First-principles data

Compound & System & Method & Remark & Binding energy of 2 F atoms relative to separate interstitials 5.7 Å into amorphous HfO$_2$ (positive if bound), Fermi level at the amorphous In$_3$GaZn$_2$O$_8$ valence-band edge [eV] & Binding energy (positive if bound) relative to 2 separate atoms of interstitial F 5.7 Å into the amorphous HfO$_2$, Fermi level at mid-gap of amorphous In$_3$GaZn$_2$O$_8$ [eV] & E$_b$ (positive = bound) vs. 2 isolated interstitial F atoms 5.7 Å into a-HfO$_2$, E$_F$ at the CBM of a-In$_3$GaZn$_2$O$_8$ [eV] \\
\hline
an O vacancy with added 2 F near the interface of amorphous HfO2 on amorphous In3GaZn2O8 & 0.1 Å into the amorphous HfO2 from interface 1 & DFT (r2SCAN) & one site in one model; a lower structure may be missing; not checked against measurements & 0.50 & 0.50 & 0.50 \\